Simulation summary

Compound & Space group & System & Functional & Remark & Near-Fermi-level density of states (DOS, window half-width ≈ 0.2 eV) [states/eV per atom] \\
\hline
PrRbSe₂ & R3̄m & at 1 GPa & mBEEF & doubtful & 0.837 \\